DFT results

Calculations on the reaction O-[C5H10F3Si]* + HfCl4 → O-HfCl3* + [C5H10F3Si]Cl at a full inhibitor layer of (dimethylamino)dimethyl(3,3,3-trifluoropropyl)silane (bound by SiMe2(C2H4CF3)(NMe2) + H* → SiC5H10F3* + C2H7N; 2.1 per nm²) on a-SiO2 (4.1 OH/nm²) (slab cell with a surface area of 1.45 nm²) with r2SCAN+rVV10 (remark: one patch of a glass that a learned potential made; the slab has a lower form) yield a reacting Si-Cl distance at the transition state of 2.37 Å, a reacting Hf-O distance at the transition state of 2.18 Å, a reacting Si-O distance at the transition state of 2.11 Å and a reacting Hf-Cl distance at the transition state of 2.57 Å.